HfFePdAl [I-4m2] | MS1 | density of states within about 0.4 eV of the Fermi level: 0.422 states/eV per atom | largest spin moment on one atom: 1.392 μB
1T-silicon ditelluride, Mn atom occupying a Si lattice site, 1 in 9 | rMS-RPBEl | spin polarisation near the Fermi level: 0.07 % | largest spin moment on one atom: 3.142 μB
ScV2B6 [P6/mmm], (10-10)-oriented surface, 9.1 Å film | r2SCAN+D3(BJ)-ATM | surface energy: 4.4 J/m2
RuRh3 [I4/mmm] | PET-OMat-S (machine-learned potential) | bulk modulus: 258 GPa